crystal, space group, system, method, remark, result
RhCu6Pt, P-6m2, -, GGA-PBEsol, without LO-TO splitting, highest Γ-point phonon frequency 257 cm-1
MnCo4Al2In, Pmmm, -, PBEsol+SOC, -, electronic density of states near the Fermi level (within about 0.2 eV) 0.594 states/eV per atom; largest atomic spin magnetic moment 2.928 μB; maximum absolute local orbital moment 0.022 μB
CaLa₃Ni₂Si₂, No. 1, at the lattice parameters of CaLa₃Pt₂Si₂, r²SCAN, -, average nearest-neighbour interatomic distance 2.617 Å; average of the 2 shortest interatomic distances from the Ni site 2.361 Å
ZnSeO4, I41/a, -, vdW-DF2, -, average electron effective mass 0.35 m0